DFT results

α-quartz SiO$_2$, Zr dopant on a Si site paired with a Si vacancy defect, charge -1, spin 1/2, about C1 symmetry, nucleus: O with 1 Si at 1.59 Å and 1 Zr at 2.10 Å, part of the defect, 2.66 Å from the atom with the most spin by HSE06 hybrid DFT => smallest-magnitude principal value of the ¹⁷O hyperfine tensor -2.07 MHz, ¹⁷O HFC principal value A$_{ii}$ (second largest in magnitude) -2.30 MHz, principal component of A(¹⁷O) with the largest absolute value -15.8 MHz, core spin-polarisation contribution to A$_{iso}$(¹⁷O) 3.50 MHz
monoclinic HfO$_2$, Sn dopant on a Hf site, charge -1, spin 1/2, about C1 symmetry, nucleus: O with 2 Hf at 2.01 to 2.10 Å and 1 Sn at 2.06 Å, 2.06 Å from the atom with the most spin by HSE06 hybrid DFT (remark: this charge is never the stable one) => smallest-magnitude principal value of the ¹⁷O hyperfine tensor -53.9 MHz, ¹⁷O HFC principal value A$_{ii}$ (second largest in magnitude) -54.0 MHz, principal component of A(¹⁷O) with the largest absolute value -82.4 MHz, core spin-polarisation contribution to A$_{iso}$(¹⁷O) 6.90 MHz